Calculated properties

- fcc Cu Σ3(112)[11̄0] symmetrical tilt grain boundary with P solute, substitutional at the most compressed Cu site, one solute per 0.63 nm²: r2SCAN (remark: this method missed its lab check) solute segregation energy, referenced to a substitutional site in bulk Cu (negative values favour segregation) -0.35 eV
- Zn at the Cu/TaN coincidence phase boundary, (111) plane of Cu against the Ta-terminated (0001) plane of WC-type TaN, solute occupying an Cu site 1.1 Å from the interface plane, one per 0.66 nm², surface cells matched 4:3, rotated by 30°, TaN strained -0.6% and -0.6%: r2SCAN (remark: not checked against measurements; an idealized interface, with no sites tried inside the TaN) solute segregation energy, referenced to a substitutional site in bulk Cu (negative values favour segregation) -0.06 eV
- Cu(111)/Si-terminated 3C-SiC(111) coincidence interface containing Mn, A = 0.72 nm² per solute, coincidence lattice of 13:9 surface meshes, azimuthal rotation 13.9°, SiC strained by -1.4% and -1.4%: RPBE (remark: not checked against measurements; an idealized interface, with no sites tried inside the SiC) energy change on moving the solute from a substitutional site in bulk Cu to the most stable segregation site -0.30 eV
- Co at the Cu(111)/TiN(111) coincidence interface with N-terminated TiN, A = 0.66 nm² per solute, coincidence lattice of 4:3 surface meshes, azimuthal rotation 30°, TiN strained by -2.4% and -2.4%: PBEsol (remark: not checked against measurements; an idealized interface, with no sites tried inside the TiN) energy change on moving the solute from a substitutional site in bulk Cu to the most stable segregation site -0.32 eV